DFT results

According to r2SCAN, B₆As₅Sb (space group Cm) ((001) in-plane biaxial strain of +1%) has a volume per atom of 15 Å3/atom.
At the PET-MAD-S 1.6 (machine-learned potential) level, Mg₇Sn (space group Fm3̄m) ((001) biaxial strain, ε∥ = +3%, ε⊥ = 0) shows a strain energy of 11.38 meV per atom and a direction-averaged in-plane stress σip (positive for tension) of 2.538 GPa.
At the HSE06 level, MgHf₂Ni₄Al (space group P3̄m1) shows a calculated energy gap of 0.0 eV.
According to PET-MAD-S 1.6 (machine-learned potential), SrTaH₇ (space group P2₁/m) has a wavenumber of the lowest-lying optical phonon at the Brillouin zone centre (negative if imaginary) of -413.4 1/cm.